Computed values

cubic BaSnO$_3$ [No. 221] | SevenNet-l3i5 (machine-learned potential) | bulk modulus: 139 GPa; vs expt.: bulk modulus = 145.87 GPa (ceramic, 298 K, 95% dense, derived from measured E and G)
Co$_4$Pd$_8$PbSb$_3$ [No. 25] | PBE | largest spin moment on one atom: 1.550 μB
TiAlRu2 [P4/mmm] | PBEsol | volume: 14 Å³/atom
PbZnTe$_2$ [No. 115] | PBE | volume: 38 Å³/atom
CsRbPdIBr5 [Imm2], +1.5% shear strain between [010] and [100] | HSE06@PBE | calculated smallest direct gap: 1.168 eV
MgHfO3 [Cmce] | MACE-MPA-0 (machine-learned potential) (remark: without LO-TO splitting) | highest zone-center phonon frequency: 672 cm-1
Cd$_2$SSe [No. 156], +0.75% (0001) biaxial strain | Stillinger-Weber (force field) | volume: 27 Å³/atom
CaSc2ZrO6 [R32] | SevenNet-l3i5 (machine-learned potential) | volume: 13 Å³/atom
Sr$_2$HfZrO$_6$ [No. 87], -2% (110) biaxial strain | HSE06 | calculated smallest direct gap: 5.483 eV
Sr$_2$Ti$_2$Ir$_4$Ga [No. 12] | PBE | density of states within about 0.2 eV of the Fermi level: 0.599 states/eV per atom
Sc$_2$InAlN$_4$ [No. 12], +1.6% uniaxial strain parallel to [100] | PBEsol (remark: doubtful: the k-points may have missed a band edge, or a crossing of bands) | hole mass (harmonic mean over directions): 0.636 m_e
YSc$_2$In$_3$N$_6$ [No. 156] | PBEsol | lattice constant a: 3.293 Å | lattice constant c: 15.83 Å | density: 6.784 g/cm³ | mean distance to the nearest neighbour: 2.295 Å
rhombohedral Pr2TiAlO6 [R-3, #148], +1% uniaxial strain parallel to [0001] | PBE | net magnetic moment: 0.5 μB/atom
CaSrSn$_2$O$_6$ [No. 123] | RPBE (remark: doubtful: it includes the strain energy of another functional's geometry) | formation energy: -1.9 eV/atom
GaAl2P3 [I-4m2] | rSCAN | calculated smallest direct gap: 2.171 eV
scheelite SrWO$_4$, -4.5% (001) biaxial strain | SCAN | hole mass (harmonic mean over directions): 2.177 m_e | energy relative to the unstrained cell: 34.07 meV/atom | mean in-plane stress, positive in tension: -8.574 GPa